Computed values

Within PBEsol, Li3Pd2 (space group R-3m, rhombohedral) is found to have a resistivity at 300 K of 3.6 μΩ cm.